formula; symmetry; case; functional; remark; result; expt.
Zr₃Ti₃CoSe₂; No. 189; -; rev-vdW-DF2; -; formation energy per atom -0.79 eV/atom; -
TiNb₂Sn; No. 131; -; HSEsol; -; calculated E_g 0.00 eV; -
CdMg₆S₇; No. 160; -; GGA-PBEsol; -; conduction-band effective mass 0.26 m_0; -
PdAu₂Zn₂; No. 166; pressurized to 4.5 GPa; HSE06; -; V/N 15.2 A^3/atom; -
ZrPt₈; No. 139; -; rev-vdW-DF2; doubtful: it includes the strain energy of another functional's geometry; formation energy per atom -0.52 eV/atom; -
Mg₂HfO₄; No. 227; pressurized to 16 GPa; HSE06; -; calculated E_g 6.52 eV; -
InGa₃Te₃S; No. 156; pressurized to 1.5 GPa; HSE06+D3; -; calculated smallest direct gap 1.239 eV; -
Sr₄Sb₂O; No. 107; -1.2% equibiaxial strain in (001); GGA-PBEsol; -; lowest ω_opt(Γ) (< 0 if imaginary) 66.71 cm-1; -
BaLaCu₂Bi₂; No. 164; -; revTPSS; -; DOS near E_F (about ±0.2 eV) 0.570 states/eV per atom; -
FeBe₃; No. 123; uniaxial strain ∥ [110]: -1.6%; HSE06; "not the ground state; doubtful: it relaxed to a cell whose proportions differ from the given one's by over 8%"; magnetization M 0.00 Bohr magnetons per atom; -
gamma-WO₃; -; pressurized to 5 GPa; r²SCAN-L; -; calculated smallest direct gap 2.312 eV; WO3 (P21/c) at ambient pressure: smallest direct gap = 3.5 eV (direct optical gap, photoelectrochemical)
CdAl₄P₄Te; No. 160; uniaxial strain ∥ [11-20]: -2%; vdW-DF-cx; -; calculated E_g 0.00 eV; -